Simulation summary

| Crystal | Case | Theory | Remark | ΔE$_{seg}$ for the lowest-energy segregation site, bulk CoSi$_2$ substitutional reference (negative = attractive) [eV] |
|---|---|---|---|---|
| substitutional Ru at the Co site of the coincident-site heterointerface between Si-terminated CoSi$_2$(111) and a two-layer graphene stack | one solute atom per 1.10 nm², matched at 3:7 surface cells, rotated by 10.9°, graphene strained by 0.1% and 0.1% | rev-vdW-DF2 | not checked against measurements; an idealized interface, with no sites tried inside the graphene | -0.41 |